## one additional C atom incorporated in an amorphous TaC matrix, single cell, highest saddle of the easiest percolating path, neighbours C 1.46, Ta 2.01, Ta 2.04, Ta 2.11 Å, no ZPE
r2SCAN meta-GGA results
remark: not checked against measurements; a cell of the glass isn't fully settled; the settled glass's own saddles weren't calculated, which makes the barrier unsure; the chain of hops may not join up in DFT; exchange with the host's own atoms wasn't searched, and may be easier; for H in metallic glasses such barriers are mostly above the measured ones; a learned potential made the glass
activation energy of permeation per atom, from diamond: 2.78 eV

## bare rutile GeO2(110), ordered monolayer of the sulfonic acid C10H5F17O3S (R-SO3H → RSO3* + H*, R = 1H,1H,2H,2H-perfluorodecyl, H* on a surface anion), 2.24 molecules per nm², 2 per cell
optB88-vdW on rev-vdW-DF2 geometries results
remark: not checked against measurements; sensitive to the slab's thickness
average reaction energy per adsorbate (uncoated surface and gas as reference, negative = favourable): -3.55 eV

## ZB InP, In_P center, charge -1, spin 1/2, about Cs symmetry, nucleus: In with 4 In at 2.63 to 2.79 Å, part of the defect and with the most spin
HSE06 hybrid DFT results
spin density integrated over the atom's Voronoi cell: 0.277 electrons
integrated s spin density inside the atomic PAW sphere: 0.005 electrons
local p-channel spin population (PAW-sphere projection): 0.268 electrons
d-projected spin magnetization within the atom's PAW sphere: 0.012 electrons

## zinc-blende GaP in F-43m, Mg on Ga's site next to a vacancy of P, charge -2, atom: Ga with 3 P at 2.43 to 2.52 Å and 1 Mg at 2.87 Å, 2.0 Å from the defect
r²SCAN ΔSCF results
remark: such values missed their lab check, which had only other elements; one k-point can split like atoms by about 0.3 eV
Ga 2p BE shift vs. pristine crystal: -1.42 eV
initial-state contribution to the Ga 2p core-level shift relative to the perfect crystal: -1.36 eV
final-state relaxation contribution to the Ga 2p BE shift from the perfect-lattice value: -0.06 eV